DFT results

Q: What does PBEsol give for Y2GaAg [Fm-3m]?
A: The heat of formation is -0.51 eV/atom.

Q: What does HSE06 give for FrFeF₆ [R-3m]?
A: The net spin moment is 0.38 μ_B/atom.

Task: estimate the PBEsol result for Hf₂ZrGa₃ [Cmmm].
Answer: softest optical mode frequency at q = 0 (negative if unstable) 111.2 cm^-1

Task: estimate the r2SCAN result for TeSe₃O₈ [C2].
Answer: volume per atom 14.5 Å³/atom

Task: estimate the HSE06 result for Pb₃Zn₂STe₄ [Cm].
Answer: CBM effective mass 0.38 mₑ

Task: estimate the HSE12 result for inverse Heusler Mn₂FeGa [F-43m] (under biaxial strain of -3% in the (001) plane, other dimensions fixed).
Answer: theoretical E_gap 0.00 eV

Task: estimate the HISS result for In₂SnPb [F222].
Answer: theoretical E_gap 0.00 eV

Q: What does PET-OMat-S (machine-learned potential) give for Cs₃LaY₂S₆ [Cm]?
A: The modulus of rigidity (Hill average) is 20.34 GPa, the VRH Young's modulus is 51.81 GPa, the Poisson's ratio from the Hill-averaged bulk and shear moduli is 0.274, the aggregate compressional wave velocity V_P is 3.992 km/s, the transverse sound velocity v_t of the polycrystalline aggregate is 2.229 km/s and the Debye temperature from elastic constants is 236.0 K.

Task: estimate the PET-OMat-S (machine-learned potential) result for Pb₂SnSTe₂ [P-3m1].
Answer: heat of formation -0.41 eV/atom

Q: What does WC give for Ta2WMoC4 [Pmm2] (on the lattice of Ta2WMoN4)?
A: The N(E) within ~0.2 eV of E_F is 0.534 states/eV per atom.

Task: estimate the PBEsol result for VW2Mo5 [I4/mmm].
Answer: volume per atom 15.1 Å³/atom

Q: What does r2SCAN give for Ge₂Sn₇C [R3m]?
A: The mass density is 5.702 g/cm3, the mean nearest-neighbour distance is 2.561 Å, the unit-cell edge length a is 4.312 Å, the c-axis length is 53.61 Å and the mean radius of the first coordination shell around the tin site is 2.699 Å.

Q: What does AM05 give for ZrNb₃O₆ [R-3] (remark: doubtful: it includes the strain energy of another functional's geometry)?
A: The heat of formation is -2.71 eV/atom.

Q: What does HSE06+D3 give for NaLiH₆PtO₆ [P3]?
A: The mass density is 4.505 g/cm3, the mean nearest-neighbour distance is 1.207 Å, the unit-cell edge length a is 5.549 Å, the c-axis length is 4.520 Å, the average distance d_avg from Li to the 6 nearest atoms is 2.195 Å and the average distance d_avg from Na to the 6 nearest atoms is 2.294 Å.

Task: estimate the M06-SX result for monoclinic NiP2 [C2/c] (-1.5% biaxial strain in the (010) plane).
Answer: theoretical E_gap 1.20 eV
Experimentally, unstrained NiP2 (C2/c) has an optical gap of 0.73 eV (298 K).

Task: estimate the r2SCAN result for CdHg₅S₄Te₂ [P3m1] (under uniaxial strain of +3% in the [11-20] direction).
Answer: mean transverse strain ε_trans -1.127 %

Task: estimate the PBEsol result for CaAu₂Al [R-3m].
Answer: electrical resistivity at 300 K 11.3 μΩ cm

Task: estimate the optPBE-vdW result for L12 NbRh₃.
Answer: heat of formation -0.54 eV/atom

Task: estimate the r2SCAN result for MgCdZn₂S₄ [P-42m].
Answer: softest optical mode frequency at q = 0 (negative if unstable) 70.84 cm^-1

Q: What does PBEsol give for Sr₃SSe₂ [Immm]?
A: The volume per atom is 28.6 Å³/atom.

Q: What does LDA give for TlIrS₂ [R-3m]?
A: The volume per atom is 19.4 Å³/atom.

Task: estimate the r2SCAN result for MgCdSeTe [R3m].
Answer: unit-cell edge length a 4.426 Å, c-axis length 21.75 Å, mass density 4.634 g/cm3, mean nearest-neighbour distance 2.684 Å, distance from magnesium to the closest atom in its first coordination shell 2.642 Å and maximum first-shell Mg–neighbour separation r_max 2.803 Å

Task: estimate the r2SCAN result for RhPt₂Sn [P4/mmm] (under uniaxial strain of +2.4% in the [110] direction).
Answer: unit-cell edge length a 3.990 Å, c-axis length 4.019 Å, mass density 15.89 g/cm3, mean nearest-neighbour distance 2.781 Å, distance from platinum to the closest atom in its first coordination shell 2.781 Å and maximum first-shell Pt–neighbour separation r_max 2.860 Å

Q: What does HSE06 give for In4GaAs4Sb [I-4m2]?
A: The heat of formation is -0.32 eV/atom.